First-principles data

We ran r2SCAN on r2SCAN+rVV10 geometries on the adsorbed product of the step O-H* + Cu(hfac)2 → O-Cu(hfac)* + Hhfac on hydroxylated α-cristobalite SiO₂(101) (single silanols, 4.9 OH/nm²) (adsorbate coverage of 0.61 per nm²) (remark: the product may have lower forms) and found that its adsorbate-induced vacuum level shift relative to the adsorbate-free surface is -0.32 eV. When reacted hexafluoroacetylacetone (enol) (inserted into a surface Si-Si bond) on Si(100)-(2×1), with one NH2 and one H on each dimer, and every NH2 on the same side of the row (coverage 0.85 per nm²) is calculated with r2SCAN on r2SCAN+rVV10 geometries (remark: other products may be lower), the adsorbate-induced vacuum level shift relative to the adsorbate-free surface is 0.60 eV. We ran r2SCAN on r2SCAN+rVV10 geometries on intact adsorbed acetone on hydroxylated monoclinic ZrO2(-111), with 4.5 bridging OH per nm² (coverage 0.75 per nm²) (remark: a bond of the surface opens) and found that its adsorbate-induced vacuum level shift relative to the adsorbate-free surface is -0.21 eV. When the adsorbed product of the step O-SiHCl2* + H2O → O-SiHCl(OH)* + HCl (earlier: SiHCl3 binds at O-H and loses Cl as HCl) on amorphous InGaZnO4 with 6.9 OH per nm² (coverage 0.86 per nm²) is calculated with r2SCAN on r2SCAN+rVV10 geometries (remark: one small patch, and a learned potential made the glass; the surface is metastable, as it has a lower form; the product may have lower forms), the adsorbate-induced vacuum level shift relative to the adsorbate-free surface is 0.34 eV. When intact adsorbed MoF6 on hydroxylated β-Ga₂O₃(010) surface with 5.8 terminal and 5.8 bridging OH groups per nm² (adsorbate coverage of 0.73 per nm²) is calculated with r2SCAN on r2SCAN+rVV10 geometries (remark: at best metastable, as a reacted form is lower; a bond of the surface opens), the adsorbate-induced vacuum level shift relative to the adsorbate-free surface is 0.23 eV. We ran r2SCAN on r2SCAN+rVV10 geometries on reacted SiH2I2 (split into H2ISi (on O) and I (on Ti)) on hydroxylated anatase TiO₂ (001) facet with 4.7 singly coordinated OH groups per nm² (adsorbate coverage of 0.78 per nm²) (remark: the real surface's full reconstruction is left out; other products may be lower) and found that its adsorbate-induced vacuum level shift relative to the adsorbate-free surface is 0.01 eV. When the adsorbed product of the step N-H* + VOCl3 → N-VOCl2* + HCl on (0001) face of beta-Si₃N₄ bearing 6.0 NH₂ and 6.0 NH species per square nanometre (adsorbate coverage of 0.67 per nm²) is calculated with r2SCAN on r2SCAN+rVV10 geometries (remark: the product may have lower forms), the adsorbate-induced vacuum level shift relative to the adsorbate-free surface is 0.92 eV. We ran r2SCAN on r2SCAN+rVV10 geometries on intact adsorbed GaCl3 on hydroxylated (-111) face of monoclinic-phase HfO₂ bearing 2.3 terminal and 2.3 bridging OH groups per square nanometer (adsorbate coverage of 0.76 per nm²) and found that its adsorbate-induced vacuum level shift relative to the adsorbate-free surface is 0.61 eV.